- ruthenium aluminide [#221], freestanding 0.75-nm-thick (100)-oriented thin film, atomic layers: 5, termination: Al on both faces: r²SCAN (remark: not checked against measurements) excess energy over the bulk crystal (0 K, surplus atoms referred to Al metal) 0.142 eV/atom, excess energy per nominal surface area (0 K, surplus atoms referred to Al metal) 0.64 J/m²
- nickel disilicide [#225], suspended 0.86 nm diameter [100]-oriented nanowire, 24-atom Ni8Si16 repeat unit: r²SCAN (remark: not checked against measurements; magnetic here, unlike the bulk, perhaps spuriously) excess energy over the bulk crystal (0 K) 0.635 eV/atom, excess energy per nominal surface area (0 K) 1.68 J/m²